Simulation summary

| compound | system | method | remark | N 1s XPS chemical shift referenced to the N atom bonded to N and 2 H in the free N2H4 molecule [eV] |
|---|---|---|---|---|
| (101)-oriented α-cristobalite SiO2 with a single-silanol surface concentration of 4.9 × 10¹⁴ cm⁻² | N atom (in H3N2Ni; bonded to 2 H, N and Ni) of the adsorbed product of the step O-Ni(acac)* + N2H4 → O-Ni(NHNH2)* + Hacac (earlier: Ni(acac)2 binds at O-H and loses acac as Hacac), 0.61 nm⁻² coverage | HSE06 ΔSCF on r2SCAN+rVV10 geometries | not checked against measurements; the product may have lower forms | 1.91 |